| formula | symmetry | case | functional | remark | smallest-magnitude ⁹³Nb A-tensor eigenvalue [MHz] | intermediate-magnitude principal value of the ⁹³Nb hyperfine tensor [MHz] | ⁹³Nb principal hyperfine coupling constant of largest magnitude [MHz] | core-polarisation contribution to A_iso(⁹³Nb) [MHz] |
|---|---|---|---|---|---|---|---|---|
| monoclinic hafnium dioxide | P21/c, no. 14 | Nb-vacancy pair (Nb_Hf–V_O), charge -1, spin 1, on the O site with 4 Hf at a mean 2.20 Å, about C1 symmetry, nucleus: Nb with 6 O at 2.12 to 2.26 Å, part of the defect and with the most spin | DFT-HSE06 | transition-metal guests' couplings missed their lab check; much of the isotropic part may be the PAW potential's error; the PAW potential put a test molecule's isotropic part far off; the orbital term is left out, and may be large | -133 | -187 | -226 | -39.9 |